Task: estimate the PBEsol on HSE06 geometries result for palladium substituting for zirconium (PdZr) in monoclinic zirconium(IV) oxide (net charge +2, spin quantum number 1, approx. C1 local symmetry) (remark: a lower, rearranged state exists).
Answer: spin population summed over all O atoms 1.88 electrons, spin population summed over all Pd atoms 0.17 electrons and spin population summed over all Zr atoms -0.05 electrons